Simulation summary

DFT-HSE06 run on 4H-silicon carbide, (As_Si–Cᵢ) defect complex, 4H polytype, charge 0, spin 1/2, on the hexagonal site of Si, about Cs symmetry, nucleus: C with 1 C at 1.40 Å, 1 As at 1.77 Å and 3 Si at 1.98 to 2.22 Å, part of the defect and with the most spin finished: smallest-magnitude principal value of the ¹³C hyperfine tensor = -2.59 MHz, principal ¹³C hyperfine coupling constant of intermediate magnitude = -3.78 MHz, A(¹³C) principal value (largest in magnitude) = 133 MHz, core-polarization contribution to the ¹³C isotropic hyperfine coupling constant = -52.7 MHz
DFT-HSE06 run on carbon (C) (Fd3̄m), F_C, charge -2, spin 1/2, about Cs symmetry, nucleus: C with 3 C at 1.46 to 1.48 Å, with the most spin finished: smallest-magnitude principal value of the ¹³C hyperfine tensor = 99.8 MHz, principal ¹³C hyperfine coupling constant of intermediate magnitude = 100 MHz, A(¹³C) principal value (largest in magnitude) = 307 MHz, core-polarization contribution to the ¹³C isotropic hyperfine coupling constant = -81.9 MHz
DFT-HSE06 run on alpha-alumina (R3̄c), C_O, charge +3, spin 1/2, about C1 symmetry, nucleus: C with 2 O at 1.41 to 1.43 Å and 2 Al at 2.16 to 2.18 Å, part of the defect and with the most spin finished: smallest-magnitude principal value of the ¹³C hyperfine tensor = 43.7 MHz, principal ¹³C hyperfine coupling constant of intermediate magnitude = 47.1 MHz, A(¹³C) principal value (largest in magnitude) = 261 MHz, core-polarization contribution to the ¹³C isotropic hyperfine coupling constant = -80.9 MHz